Calculated properties

We ran DD-r2SCAN on Ca on Ga's site next to P on N's site in wurtzite GaN in P63mc (in its lowest form at each charge) (remark: not checked against measurements) and found that its min eig(Pij), elastic dipole tensor, q = +1, EF − E_VBM = 0 (positive for expansion) is 20.6 eV, its middle eigenvalue of the elastic dipole tensor, charge state +1, EF at the valence band maximum (positive for lattice expansion) is 32.2 eV and its P_max(q = +1, EF = E_VBM), largest eigenvalue of the elastic dipole tensor (positive = expansion) is 40.2 eV.
We ran r2SCAN+rVV10 on a Zn atom (in HOZn; bonded to O, and to 2 O of the surface) of the adsorbed product of the step O-ZnEt* + OH → O-Zn(OH)* + Et (earlier: ZnEt2 binds at O-H and loses Et as C2H6) on hydroxylated wurtzite ZnO(0001), with 5.6 bridging OH per nm² (coverage 0.92 per nm²) (remark: the slab has an unscreened polarization field; the product may have lower forms) and found that its r(Zn-O) is 1.94 Å, its shortest Zn–O bond length to the surface is 1.82 Å, its max. Zn-O bond length (adsorbate-substrate) is 1.92 Å and its height along the surface normal, measured from the adsorbate-free slab's topmost heavy atom is 0.8 Å.
When an O atom (bonded to 2 In and 1 Zn; 3.17 Å from the defect) at an O vacancy holding one H (charge +1; as H on metal; the missing O was bonded to 1 Ga and 2 Zn; nearest metals Ga at 1.9 Å, Zn at 1.9 Å, Zn at 2.5 Å, Ga at 3.3 Å and Zn at 3.4 Å) in amorphous In-Ga-Zn oxide (In:Ga:Zn = 1:1:2) is calculated with LAK on r2SCAN geometries (remark: such values missed their lab check; a learned potential made the glass), the ¹⁷O quadrupolar coupling constant C_Q is 4.85 MHz.
We ran unimolecular rate theory on r2SCAN-D4//PBE0-D3(BJ) on gaseous CH2CCHNH2 (10 Pa in 100 Pa of N2) (remark: the same calculation in ωB97M-V missed its lab check on main-group rates; faster routes may be missing) and found that its log10 of an upper bound on the total one-step unimolecular decomposition rate in s⁻¹ at 100 °C is -23.9, its log10 of an upper bound on the total one-step unimolecular decomposition rate in s⁻¹ at 200 °C is -15.1, its log10 of an upper bound on the total one-step unimolecular decomposition rate in s⁻¹ at 300 °C is -9.6, its log10 of an upper bound on the total one-step unimolecular decomposition rate in s⁻¹ at 400 °C is -5.8 and its lower-limit temperature for total one-step unimolecular decomposition at 0.01 s⁻¹ is 555 °C.
We ran harmonic transition-state theory on optB88-vdW//rev-vdW-DF2 on CH3CH2I* → CH2CH2I* + H* on Mo(110) precovered with 1.8 CH2CHCHCH2/nm² (1.12 nm² cell) (remark: the same calculation in rev-vdW-DF2 missed its lab check on clean surfaces' barriers; an adsorbed state may be short-lived; the layer has a lower arrangement that the search missed; the saddle is mainly another motion than the bond's breaking; further bonds break past the saddle) and found that its log10 of the backward rate constant in site⁻¹ s⁻¹ at 300 °C and unit coverages is 8.3.
When [FeCl3(OH)(H2O)]− in water (trigonal bipyramidal, sextet) is calculated with B3LYP-D4/C-PCM with 12 explicit outer waters, the average Fe–Cl bond length is 2.338 Å, the Fe–O(H) bond length (avg.) is 1.875 Å, the mean Fe–O(aqua) distance is 2.148 Å, the number of hydrogen bonds donated to outer-sphere water molecules is 3 and the hydrogen-bond number NHB (donor: outer waters, acceptor: solute) is 5.
When vacancy-mediated migration of sodium in W2C in P-31m (on W's site, paired with a vacancy of W) is calculated with RPBE on r2SCAN geometries (remark: not checked against measurements; activation energies built on it missed their lab check), the Em (3D) is 3.54 eV and the highest transition-state energy among the impurity hops, referenced to the ground-state impurity–vacancy complex is 3.38 eV.
When Na on Al's site in Ru2Al3 in I4/mmm (the lowest of the inequivalent sites) is calculated with optB86b-vdW on r2SCAN geometries (remark: not checked against measurements), the defect formation energy of dissolved Na, chemical potentials fixed by bulk Na and bulk Al is 3.43 eV.
When the gas-phase reaction HfCp2Cl2 + Si(OH)(NH2)3 → Hf(OSi(NH2)3)CpCl2 + CpH (second reactant: a molecular model of a silanol on nitride; surface modeled: silicon nitride) is calculated with ωB97M-V//ωB97X-D3(BJ) (remark: not checked against measurements; the new group bends back onto the metal, which a surface may not allow), the ΔrH(298 K) is -32.3 kJ mol⁻¹, the ΔG of reaction at 100 °C and 1 bar is -27.2 kJ mol⁻¹, the ΔG of reaction at 200 °C and 1 bar is -25.0 kJ mol⁻¹, the ΔG of reaction at 300 °C and 1 bar is -22.6 kJ mol⁻¹ and the ΔG of reaction at 400 °C and 1 bar is -20.0 kJ mol⁻¹.
When a complex of interstitial nitrogen and substitutional antimony in diamond cubic Si (in its lowest form at each charge) is calculated with DD-r2SCAN, the min eig(Pij), elastic dipole tensor, q = +2, EF − E_VBM = 0 (positive for expansion) is 0.1 eV, the middle eigenvalue of the elastic dipole tensor, charge state +2, EF at the valence band maximum (positive for lattice expansion) is 13.4 eV and the P_max(q = +2, EF = E_VBM), largest eigenvalue of the elastic dipole tensor (positive = expansion) is 21.3 eV.
When an added Mo atom in a-Ta3N5 (charge 0, mean over cells' lowest sites) is calculated with r2SCAN (remark: a learned potential made the glass; charge or spin leaves the guest in some cells), the q_Bader(Mo) is 1.56 e and the total magnetic moment is 0.0 μ_B.
When a complex of tantalum substituting for hafnium and nitrogen substituting for oxygen in HfO2 in Pca21 (charge +2, at a 3-fold site of O, C1 symmetry, atom: the defect's N, with 1 O, 1 Ta and 2 Hf as neighbours) is calculated with r2SCAN, the maximum eigenvalue of the atom's 3×3 on-site Hessian block (all other atoms frozen) is 24.4 eV/Å², the self-force constant along the middle principal axis with the rest of the lattice frozen is 14.5 eV/Å² and the lowest eigenvalue of the single-atom Hessian (all other atoms frozen) is 10.5 eV/Å².